DFT results

Within r2SCAN, rhombohedral Ca₃IrO₆ [R3̄c, #167] is found to have a density ρ of 5.07 g/cm³, an energy relative to competing phases of 30 meV/atom and an atomisation energy per atom of 5.38 eV atom⁻¹.
cubic Cs₂F₆KMo [Fm3̄m, #225] was studied in r²SCAN+U, where its ΔHf equals -3.04 eV atom⁻¹.
orthorhombic Ge₂MnSr₂ [Cmcm, #63] was studied in r2SCAN, where its cell volume per atom equals 26.1 Å3/atom.
Within r²SCAN+U, MnI2 [Pnnm] is found to have a cell volume per atom of 34.7 Å3/atom.